Calculations on a Ga atom (bonded to 5 O; 3.72 Å from the defect) at interstitial H (charge -1; as H on metal; nearest metals Zn at 1.7 Å, In at 1.9 Å, Zn at 2.6 Å, Ga at 2.8 Å and Ga at 3.0 Å) in amorphous InGaZnO4 quenched at 270 K/ps with HSE06 on r2SCAN geometries (remark: such values missed their lab check; a learned potential made the glass; usually not the lowest form at this charge) yield a ⁷¹Ga quadrupole coupling C_Q (eQV_zz/h) of -10.7 MHz.